Calculated properties

[transition-state theory on ωB97M-V//PBE0-D3(BJ)] gas-phase reaction Hf(NEt2)(OMe)3 → HfH(OMe)3 + EtN=CHMe (remark: not checked against measurements; the saddle lies below the separated products): decadic logarithm of k∞ in s⁻¹ at a temperature of 200 °C = -5.7, decadic logarithm of k∞ in s⁻¹ at a temperature of 300 °C = -2.4, decadic logarithm of k∞ in s⁻¹ at a temperature of 400 °C = -0.1
[transition-state theory on r²SCAN-D4//PBE0-D3(BJ)] gas-phase reaction GeMe3(NHMe) → GeHMe3 + HN=CH2 (remark: not checked against measurements): decadic logarithm of k∞ in s⁻¹ at a temperature of 200 °C = -20.8, decadic logarithm of k∞ in s⁻¹ at a temperature of 300 °C = -14.9, decadic logarithm of k∞ in s⁻¹ at a temperature of 400 °C = -10.8
[transition-state theory on ωB97M(2)//PBE0-D3(BJ)] gas-phase reaction SiH3(OiPr) → SiH2 + iPrOH (remark: not checked against measurements): decadic logarithm of k∞ in s⁻¹ at a temperature of 200 °C = -22.2, decadic logarithm of k∞ in s⁻¹ at a temperature of 300 °C = -16.0, decadic logarithm of k∞ in s⁻¹ at a temperature of 400 °C = -11.6
[transition-state theory on ωB97M-V//PBE0-D3(BJ)] the gas-phase reaction GaH2(NHMe) → GaH3 + HN=CH2 (remark: not checked against measurements): decadic logarithm of k∞ in s⁻¹ at a temperature of 200 °C = -5.2, decadic logarithm of k∞ in s⁻¹ at a temperature of 300 °C = -2.0, decadic logarithm of k∞ in s⁻¹ at a temperature of 400 °C = 0.2
[transition-state theory on PBE0-D3(BJ)] gas-phase reaction SbH2(NCO) → SbH + HNCO (remark: not checked against measurements; the products need a change of spin): decadic logarithm of k∞ in s⁻¹ at a temperature of 200 °C = -8.0, decadic logarithm of k∞ in s⁻¹ at a temperature of 300 °C = -4.2, decadic logarithm of k∞ in s⁻¹ at a temperature of 400 °C = -1.5
[transition-state theory on r²SCAN-D4//ωB97M-V] gas-phase reaction TaEt5 → TaHEt4 + C2H4 (remark: not checked against measurements; the saddle lies below the separated products): decadic logarithm of k∞ in s⁻¹ at a temperature of 200 °C = 1.6, decadic logarithm of k∞ in s⁻¹ at a temperature of 300 °C = 3.6, decadic logarithm of k∞ in s⁻¹ at a temperature of 400 °C = 5.0
[transition-state theory on ωB97M-V//PBE0-D3(BJ)] gas-phase reaction GeEtCl3 → GeHCl3 + C2H4 (remark: not checked against measurements): decadic logarithm of k∞ in s⁻¹ at a temperature of 200 °C = -27.6, decadic logarithm of k∞ in s⁻¹ at a temperature of 300 °C = -20.5, decadic logarithm of k∞ in s⁻¹ at a temperature of 400 °C = -15.5
[transition-state theory on ωB97M(2)//PBE0-D3(BJ)] gas-phase reaction Sn(vinyl)4 → SnH(vinyl)3 + C2H2 (remark: not checked against measurements): decadic logarithm of k∞ in s⁻¹ at a temperature of 200 °C = -24.4, decadic logarithm of k∞ in s⁻¹ at a temperature of 300 °C = -17.8, decadic logarithm of k∞ in s⁻¹ at a temperature of 400 °C = -13.1
[transition-state theory on r²SCAN-D4//PBE0-D3(BJ)] gas-phase reaction BMe2(OiPr) → BMe2(OH) + propene (remark: not checked against measurements): decadic logarithm of k∞ in s⁻¹ at a temperature of 200 °C = -11.7, decadic logarithm of k∞ in s⁻¹ at a temperature of 300 °C = -7.2, decadic logarithm of k∞ in s⁻¹ at a temperature of 400 °C = -4.0
[transition-state theory on ωB97M(2)//PBE0-D3(BJ)] gas-phase reaction Ti(OMe)3(OEt) → Ti(OH)(OMe)3 + C2H4 (remark: not checked against measurements): decadic logarithm of k∞ in s⁻¹ at a temperature of 200 °C = -15.6, decadic logarithm of k∞ in s⁻¹ at a temperature of 300 °C = -10.4, decadic logarithm of k∞ in s⁻¹ at a temperature of 400 °C = -6.8
[transition-state theory on ωB97M-V//PBE0-D3(BJ)] the gas-phase reaction SnCl3(NiPr2) → SnHCl3 + iPrN=CMe2 (remark: not checked against measurements): decadic logarithm of k∞ in s⁻¹ at a temperature of 200 °C = -10.3, decadic logarithm of k∞ in s⁻¹ at a temperature of 300 °C = -6.2, decadic logarithm of k∞ in s⁻¹ at a temperature of 400 °C = -3.3
[transition-state theory on CCSD(T)//PBE0-D3(BJ)] gas-phase reaction Ti(NMe2)3(NEt2) → Ti(NHEt)(NMe2)3 + C2H4 (remark: not checked against measurements): decadic logarithm of k∞ in s⁻¹ at a temperature of 200 °C = -17.2, decadic logarithm of k∞ in s⁻¹ at a temperature of 300 °C = -11.9, decadic logarithm of k∞ in s⁻¹ at a temperature of 400 °C = -8.2
[transition-state theory on ωB97M(2)//PBE0-D3(BJ)] gas-phase reaction GeMe3(nBu) → GeHMe3 + C4H8, C4H8: 1-butene (remark: not checked against measurements): decadic logarithm of k∞ in s⁻¹ at a temperature of 200 °C = -29.1, decadic logarithm of k∞ in s⁻¹ at a temperature of 300 °C = -21.6, decadic logarithm of k∞ in s⁻¹ at a temperature of 400 °C = -16.4
[transition-state theory on r²SCAN-D4//PBE0-D3(BJ)] gas-phase reaction GeCl3(OtBu) → GeCl3(OH) + Me2C=CH2 (remark: not checked against measurements): decadic logarithm of k∞ in s⁻¹ at a temperature of 200 °C = -5.3, decadic logarithm of k∞ in s⁻¹ at a temperature of 300 °C = -1.9, decadic logarithm of k∞ in s⁻¹ at a temperature of 400 °C = 0.5
[transition-state theory on ωB97M(2)//PBE0-D3(BJ)] gas-phase reaction GeH3(NHtBu) → GeH2 + tBuNH2 (remark: not checked against measurements): decadic logarithm of k∞ in s⁻¹ at a temperature of 200 °C = -12.3, decadic logarithm of k∞ in s⁻¹ at a temperature of 300 °C = -7.8, decadic logarithm of k∞ in s⁻¹ at a temperature of 400 °C = -4.6
[transition-state theory on ωB97M-V//PBE0-D3(BJ)] the gas-phase reaction Ti(NEtMe)(OMe)3 → Ti(NHMe)(OMe)3 + C2H4 (remark: not checked against measurements): decadic logarithm of k∞ in s⁻¹ at a temperature of 200 °C = -17.8, decadic logarithm of k∞ in s⁻¹ at a temperature of 300 °C = -12.4, decadic logarithm of k∞ in s⁻¹ at a temperature of 400 °C = -8.5
[transition-state theory on ωB97M-V//PBE0-D3(BJ)] gas-phase reaction MoO(NMe2)4 → Mo(O)H(NMe2)3 + MeN=CH2 (remark: not checked against measurements): decadic logarithm of k∞ in s⁻¹ at a temperature of 200 °C = -6.7, decadic logarithm of k∞ in s⁻¹ at a temperature of 300 °C = -3.4, decadic logarithm of k∞ in s⁻¹ at a temperature of 400 °C = -1.0
[transition-state theory on ωB97M(2)//PBE0-D3(BJ)] gas-phase reaction La(NiPr2)3 → LaH(NiPr2)2 + iPrN=CMe2 (remark: not checked against measurements; the saddle lies below the separated products): decadic logarithm of k∞ in s⁻¹ at a temperature of 200 °C = 0.8, decadic logarithm of k∞ in s⁻¹ at a temperature of 300 °C = 4.4, decadic logarithm of k∞ in s⁻¹ at a temperature of 400 °C = 5.9
[transition-state theory on ωB97M-V//PBE0-D3(BJ)] the gas-phase reaction Pb(OiPr)4 → PbH(OiPr)3 + Me2CO (remark: not checked against measurements): decadic logarithm of k∞ in s⁻¹ at a temperature of 200 °C = -5.6, decadic logarithm of k∞ in s⁻¹ at a temperature of 300 °C = -2.0, decadic logarithm of k∞ in s⁻¹ at a temperature of 400 °C = 0.5
[transition-state theory on ωB97M(2)//PBE0-D3(BJ)] gas-phase reaction BMe2(O2CH) → BHMe2 + CO2 (remark: not checked against measurements): decadic logarithm of k∞ in s⁻¹ at a temperature of 200 °C = -2.2, decadic logarithm of k∞ in s⁻¹ at a temperature of 300 °C = 0.6, decadic logarithm of k∞ in s⁻¹ at a temperature of 400 °C = 2.6
[transition-state theory on PBE0-D3(BJ)//ωB97M-V] gas-phase reaction Zr(nPr)4 → ZrH(nPr)3 + propene (remark: not checked against measurements; the saddle lies below the separated products): decadic logarithm of k∞ in s⁻¹ at a temperature of 200 °C = 0.9, decadic logarithm of k∞ in s⁻¹ at a temperature of 300 °C = 2.9, decadic logarithm of k∞ in s⁻¹ at a temperature of 400 °C = 4.4
[transition-state theory on ωB97M(2)//PBE0-D3(BJ)] the gas-phase reaction Sb(OEt)3 → Sb(OH)(OEt)2 + C2H4 (remark: not checked against measurements): decadic logarithm of k∞ in s⁻¹ at a temperature of 200 °C = -14.9, decadic logarithm of k∞ in s⁻¹ at a temperature of 300 °C = -10.0, decadic logarithm of k∞ in s⁻¹ at a temperature of 400 °C = -6.5
[transition-state theory on PBE0-D3(BJ)] gas-phase reaction Zr(nBu)Cl3 → ZrHCl3 + C4H8, C4H8: 1-butene (remark: not checked against measurements; the saddle lies below the separated products): decadic logarithm of k∞ in s⁻¹ at a temperature of 200 °C = 0.1, decadic logarithm of k∞ in s⁻¹ at a temperature of 300 °C = 2.4, decadic logarithm of k∞ in s⁻¹ at a temperature of 400 °C = 3.9
[transition-state theory on r²SCAN-D4//PBE0-D3(BJ)] gas-phase reaction Cd(NEt2)2 → CdH(NEt2) + EtN=CHMe (remark: not checked against measurements): decadic logarithm of k∞ in s⁻¹ at a temperature of 200 °C = -5.2, decadic logarithm of k∞ in s⁻¹ at a temperature of 300 °C = -1.9, decadic logarithm of k∞ in s⁻¹ at a temperature of 400 °C = 0.3
[transition-state theory on CCSD(T)//PBE0-D3(BJ)] gas-phase reaction P(OEt)3 → PH(OEt)2 + MeCHO (remark: not checked against measurements): decadic logarithm of k∞ in s⁻¹ at a temperature of 200 °C = -17.0, decadic logarithm of k∞ in s⁻¹ at a temperature of 300 °C = -11.8, decadic logarithm of k∞ in s⁻¹ at a temperature of 400 °C = -8.1
[transition-state theory on PBE0-D3(BJ)] gas-phase reaction InH2(OH) → InH + H2O (remark: not checked against measurements): decadic logarithm of k∞ in s⁻¹ at a temperature of 200 °C = -6.3, decadic logarithm of k∞ in s⁻¹ at a temperature of 300 °C = -2.8, decadic logarithm of k∞ in s⁻¹ at a temperature of 400 °C = -0.3
[transition-state theory on PBE0-D3(BJ)//ωB97M-V] gas-phase reaction InCl2(NEtMe) → InCl2(NHMe) + C2H4 (remark: not checked against measurements): decadic logarithm of k∞ in s⁻¹ at a temperature of 200 °C = -15.1, decadic logarithm of k∞ in s⁻¹ at a temperature of 300 °C = -10.1, decadic logarithm of k∞ in s⁻¹ at a temperature of 400 °C = -6.6
[transition-state theory on ωB97M-V//PBE0-D3(BJ)] gas-phase reaction SbH2(NEt2) → SbH2(NHEt) + C2H4 (remark: not checked against measurements): decadic logarithm of k∞ in s⁻¹ at a temperature of 200 °C = -16.0, decadic logarithm of k∞ in s⁻¹ at a temperature of 300 °C = -10.8, decadic logarithm of k∞ in s⁻¹ at a temperature of 400 °C = -7.2
[transition-state theory on ωB97M-V//PBE0-D3(BJ)] gas-phase reaction AsH2(NHtBu) → AsH + tBuNH2 (remark: not checked against measurements; the products need a change of spin): decadic logarithm of k∞ in s⁻¹ at a temperature of 200 °C = -7.5, decadic logarithm of k∞ in s⁻¹ at a temperature of 300 °C = -3.9, decadic logarithm of k∞ in s⁻¹ at a temperature of 400 °C = -1.3
[transition-state theory on ωB97M(2)//ωB97M-V] gas-phase reaction AsH2Br → AsH + HBr (remark: not checked against measurements; the products need a change of spin): decadic logarithm of k∞ in s⁻¹ at a temperature of 200 °C = -12.5, decadic logarithm of k∞ in s⁻¹ at a temperature of 300 °C = -7.8, decadic logarithm of k∞ in s⁻¹ at a temperature of 400 °C = -4.5
[transition-state theory on PBE0-D3(BJ)] gas-phase reaction WO2(NMe2)2 → WO2H(NMe2) + MeN=CH2 (remark: not checked against measurements): decadic logarithm of k∞ in s⁻¹ at a temperature of 200 °C = -11.1, decadic logarithm of k∞ in s⁻¹ at a temperature of 300 °C = -6.8, decadic logarithm of k∞ in s⁻¹ at a temperature of 400 °C = -3.8
[transition-state theory on CCSD(T)//PBE0-D3(BJ)] gas-phase reaction RhHF2 → RhF + HF (remark: not checked against measurements; a large T1 diagnostic; the program warned about an electronic state): decadic logarithm of k∞ in s⁻¹ at a temperature of 200 °C = 8.1, decadic logarithm of k∞ in s⁻¹ at a temperature of 300 °C = 9.0, decadic logarithm of k∞ in s⁻¹ at a temperature of 400 °C = 9.7